First-principles data

the gas-phase reaction Mo(MeCp)(CO)(NO) + Si(OH)2(OSiH3)2 → MoH(OSi(OH)(OSiH3)2)(MeCp)(CO)(NO) (second reactant: a molecular model of a geminal silanol; surface modeled: silica) was studied in transition-state theory with Eckart tunneling on PW6B95-D3(BJ)//ωB97X-D3(BJ) (remark: not checked against measurements; overstated, as the saddle lies below the reactants), where its log10 of the bimolecular rate constant in cm³/(molecule·s) at 100 °C (high-pressure limit) equals -13.3, its log10 of the bimolecular rate constant in cm³/(molecule·s) at 200 °C (high-pressure limit) equals -14.2, its log10 of the bimolecular rate constant in cm³/(molecule·s) at 300 °C (high-pressure limit) equals -14.8 and its log10 of the bimolecular rate constant in cm³/(molecule·s) at 400 °C (high-pressure limit) equals -15.1.